Computed values

Within rev-vdW-DF2, adsorbed SiCl on Sc–Si-terminated ScSi(010) (lattice constants ordered c < a < b) (remark: a bond is so stretched that an adsorbate may be little more than its pieces) is found to have a sum of net atomic Bader charges over the adsorbate of -1.31 e, a ΔΦ (after minus before adsorption) at one adsorbate per 1.16 nm² of 0.81 eV and a highest-frequency harmonic mode of the adsorbate of 294 cm⁻¹.